(101) surface of α-cristobalite SiO2 with 4.9 Q³ silanols/nm², band of the bend of OH bonded to Si (mixed with the Si-O stretch of OH bonded to Si; motion of the slab's own bonds; one mode per cell) at the reacting site before the step O-H* + SiH2I2 → O-SiH2I* + HI, 1.6 nm² supercell by rev-vdW-DF2 (remark: not checked against measurements) -> out-of-plane IR intensity per cell 11 km/mol
clean Si(001)-(2×1) surface, band of the Si-H stretch of SiH bonded to three Si (one mode per cell) at the reacting site after the step NH3(g) → NH2* + H* (at the two atoms of one dimer (bare Si and bare Si)), 2.4 nm² supercell by r²SCAN+rVV10 (remark: not checked against measurements; the product may have lower forms) -> out-of-plane IR intensity per cell 17 km/mol
InGaZnO4 (amorphous, surface OH: 6.9 nm⁻²), band of the bend of OH bonded to Ga (the higher in wavenumber of 2 such; one mode per cell) at the reacting site before the step O-H* + AlMe3 → O-AlMe2* + CH4, 1.2 nm² supercell by GGA-PBEsol (remark: not checked against measurements; one small patch, and a learned potential made the glass; rough, from few k-points) -> infrared band strength per cell, summed over the two in-plane axes 92 km/mol
Ru(0001) (clean), band of the symmetric stretch of H bonded to Ru and Si (mixed with the antisymmetric stretch of H bonded to Ru and Si; 2 modes per cell) at the reacting site before the step SiH3* → SiH2* + H* (earlier: SiH4 dissociates at its bond to H), 1.0 nm² supercell by rev-vdW-DF2 (remark: not checked against measurements; other bonds also changed, which the equation doesn't show) -> out-of-plane IR intensity per cell 12 km/mol
clean Si0.5Ge0.5(001)-2×1, band of the Si-Si stretch of SiH2 bonded to C and Si (mixed with the motion of the slab's own bonds; one mode per cell) at the reacting site after the step SiH3CH3(g) → SiH2CH3* + H* (at the two atoms of one dimer (bare Si and bare Si)), 2.5 nm² cell by r²SCAN+rVV10 (remark: not checked against measurements; the product may have lower forms) -> out-of-plane IR intensity per cell 0.5 km/mol
bare monoclinic ZrO2(-111), band of the Hf-Cl stretch of Cl bonded to Hf (one mode per cell) at the reacting site before the step HfCl3* → HfCl2* + Cl* (earlier: HfCl4 dissociates at its bond to Cl), 1.3 nm² cell by rev-vdW-DF2 (remark: not checked against measurements) -> out-of-plane IR intensity per cell 24 km/mol
amorphous Al2O3 with 7.2 OH per nm², band of the bend of OH bonded to two Al (the 3rd highest in wavenumber of 4 such; one mode per cell) at the reacting site after the step O-H* + HfCl4 → O-HfCl3* + HCl, 1.1 nm² cell by GGA-PBEsol (remark: not checked against measurements; one small patch, and a learned potential made the glass; other bonds also changed, which the equation doesn't show; the product may have lower forms) -> out-of-plane IR intensity per cell 22 km/mol
NH2/NH-terminated β-Si3N4(0001) (6.0 NH2 nm⁻², 6.0 NH nm⁻²), band of the bend of CH bonded to two C (the 5th highest in wavenumber of 9 such; 2 modes per cell) at the reacting site after the step N-H* + SiPh(OMe)3 → N-SiPh(OMe)2* + MeOH, 1.5 nm² supercell by rev-vdW-DF2 (remark: not checked against measurements; the product may have lower forms) -> out-of-plane IR intensity per cell 0.2 km/mol
Mo(110) (clean), band of the scissor of CH2 bonded to C and Zn (one mode per cell) at the reacting site after the step ZnEt2 → ZnEt* + Et*, 1.1 nm² supercell by r²SCAN+rVV10 (remark: not checked against measurements; the product may have lower forms) -> out-of-plane IR intensity per cell 0.7 km/mol
hydroxylated (-111) surface of monoclinic HfO2 with 2.3 terminal OH/nm² and 2.3 bridging OH/nm², band of the Hf-O stretch of O bonded to Hf and Si (one mode per cell) at the reacting site after the step O-H* + SiMe3Cl → O-SiMe3* + HCl, 1.3 nm² supercell by r²SCAN+rVV10 (remark: not checked against measurements; the product may have lower forms; less sure, as it couples to atoms that were held) -> out-of-plane IR intensity per cell 8.6 km/mol
Ir(111) (clean), band of the C-C stretch of CH bonded to two C and Ir (mixed with the bend of CH bonded to two C and Ir; the 2nd highest in wavenumber of 3 such; one mode per cell) at the reacting site after the step RuCp2 → Ru(C5H5)* + C5H5*, 1.0 nm² supercell by r²SCAN+rVV10 (remark: not checked against measurements; the product may have lower forms) -> out-of-plane IR intensity per cell 0.0 km/mol